Compound  Space group  Case  Theory  Distance from the Bi atom to its nearest neighbour, Ge (charge +1) [Å]  Displacement of the Bi atom from the lattice site (charge +1) [Å]  Distance from the Bi atom to its nearest neighbour, Ge (charge 0) [Å]  Displacement of the Bi atom from the lattice site (charge 0) [Å]  Distance from the Bi atom to its nearest neighbour, Ge (charge -1) [Å]  Displacement of the Bi atom from the lattice site (charge -1) [Å]
GeAsSe  Pnna  Bi on Se's site  HSE06  2.75  0.73  2.68  0.46  2.64  0.42